rev-vdW-DF2 run on Ni(CH3N(CH3)CHCH(CH3)O) adsorbed on Ni/Si-terminated NiSi(111) finished: shortest interfacial Ni–Si bond, adsorbate Ni to surface Si = 2.20 angstrom, nearest-neighbour distance from adsorbate Ni to surface Ni = 2.68 angstrom, shortest interfacial O–Si bond, adsorbate O to surface Si = 1.68 angstrom, internal C-C bond length of the adsorbate = 1.53 angstrom, intra-adsorbate C–O bond length = 1.44 angstrom, intra-adsorbate Ni–C bond length = 1.95 angstrom